Computed values

HfB2 (P6/mmm), Na(Hf) defect, rich limits set by the pure elements or spontaneous vacancies, ignoring other compounds by DFT-r2SCAN (remark: not checked against measurements; may not be converged with the cell's size) → solution energy of Na under Hf-rich conditions, relative to bulk Na 3.86 eV, solution energy of Na under B-rich conditions, relative to bulk Na 0.65 eV
W (Im-3m), Bi(W) defect by RPBE on r2SCAN geometries (remark: not checked against measurements) → E_sol(Bi) vs. bulk Bi 3.88 eV
Ni (Fm-3m), I at a vacancy trap site, ferromagnetic, I next to 12 Ni, including the vacancy's formation, I taken from I2 gas by RPBE (remark: not checked against measurements) → solution energy E_sol excluding zero-point energy 2.72 eV, dissolution energy including zero-point vibrational energy 2.74 eV
interstitial Mo in amorphous Ta3N5, charge +6, Fermi level at mid-gap, mean over cells' lowest sites by r2SCAN+rVV10 on r2SCAN geometries (remark: not checked against measurements; a learned potential made the glass) → incorporation energy with respect to bulk Mo -2.89 eV, solution energy with a gas-phase Mo atom as reference -8.87 eV
RuSi (Pm-3m), Nb(Si) defect, rich limits set by the pure elements or spontaneous vacancies, ignoring other compounds by RPBE on r2SCAN geometries (remark: not checked against measurements; may not be converged with the cell's size) → solution energy of Nb under Ru-rich conditions, relative to bulk Nb 0.57 eV, solution energy of Nb under Si-rich conditions, relative to bulk Nb 1.04 eV
Ni3Al (Pm-3m), one S atom captured by the Al monovacancy, S next to 12 Ni, including the vacancy's formation, S taken from S2 gas, removed Al referred to the pure element by DFT-r2SCAN (remark: not checked against measurements; run without spin, though r2SCAN would give the crystal moments) → solution energy E_sol excluding zero-point energy 1.52 eV, dissolution energy including zero-point vibrational energy 1.53 eV
vitreous Y2Si2O7, one H2 molecule, at one cell's lowest site, centred 2.52 Å from the nearest atom of the undisturbed glass, closest contact H to O 2.38 Å by PBE0-D3(BJ) on r2SCAN+rVV10 geometries (remark: not checked against measurements; a learned potential made the glass) → solution energy (relative to the free gas, negative if bound) -0.14 eV
Ta2N (P-31m), Na(Ta) defect, rich limits set by the pure elements or spontaneous vacancies, ignoring other compounds by PBEsol on r2SCAN geometries (remark: not checked against measurements) → solution energy of Na under Ta-rich conditions, relative to bulk Na 2.58 eV, solution energy of Na under N-rich conditions, relative to bulk Na 0.99 eV
HfN (Fm-3m), Cd on Hf's site, rich limits set by the pure elements or spontaneous vacancies, ignoring other compounds by DFT-r2SCAN (remark: not checked against measurements) → solution energy of Cd under Hf-rich conditions, relative to bulk Cd 3.87 eV, solution energy of Cd under N-rich conditions, relative to bulk Cd 2.99 eV
Ru2Al3 (I4/mmm), Na(Al) defect, the lowest of the inequivalent sites, rich limits set by the pure elements or spontaneous vacancies, ignoring other compounds by DFT-r2SCAN (remark: not checked against measurements) → solution energy of Na under Ru-rich conditions, relative to bulk Na 2.44 eV, solution energy of Na under Al-rich conditions, relative to bulk Na 3.72 eV
MoSi2 (I4/mmm), In(Si) defect by optB86b-vdW on r2SCAN geometries (remark: not checked against measurements; may not be converged with the cell's size) → In impurity formation energy, referenced to bulk In and bulk Si 2.19 eV
interstitial Pd in amorphous HfO2, charge +1, Fermi level at mid-gap, mean over cells' lowest sites by PBEsol on r2SCAN geometries (remark: not checked against measurements; a learned potential made the glass; the glass settled further in some cells; this method may prefer other sites) → incorporation energy with respect to bulk Pd 1.98 eV, solution energy with a gas-phase Pd atom as reference -2.46 eV
TiSi2 (Cmcm), S(i) defect, most stable site, S next to 3 Si and 2 Ti, S taken from H2S with release of H2 by DFT-r2SCAN (remark: not checked against measurements) → solution energy E_sol excluding zero-point energy 5.11 eV, dissolution energy including zero-point vibrational energy 5.05 eV
Ta5N6 (P63/mcm), one C atom captured by the Ta monovacancy, the lowest of the inequivalent Ta sites, C next to 1 N, host N/Ta displaced off the lattice sites, including the vacancy's formation, C taken from diamond, removed Ta referred to the pure element by DFT-r2SCAN (remark: not checked against measurements; the real crystal is probably full of vacancies, unlike this ideal one; a site further from the vacancy may bind it more) → solution energy E_sol excluding zero-point energy 3.80 eV
TaN (P-6m2), Mn on Ta's site, rich limits set by the pure elements or spontaneous vacancies, ignoring other compounds by PBEsol on r2SCAN geometries (remark: not checked against measurements) → solution energy of Mn under Ta-rich conditions, relative to bulk Mn 2.29 eV, solution energy of Mn under N-rich conditions, relative to bulk Mn -0.37 eV
ZrC (Fm-3m), B trapped at a vacancy of Zr, B next to 4 C, host C displaced off the lattice sites, including the vacancy's formation, B taken from B2H6 with release of H2, removed Zr referred to the pure element by r2SCAN+rVV10 on rescaled r2SCAN geometries (remark: not checked against measurements) → solution energy E_sol excluding zero-point energy 6.74 eV, dissolution energy with r2SCAN zero-point correction 6.38 eV